crystal  symmetry  case  method  result
LaAuSn  F-43m  (110) surface, 4.9 Å film  TASK  ionization energy 2.9 eV
ZrS  -  (100) film, about 9 Å thick  HSE06 hybrid DFT  electron work function 3.1 eV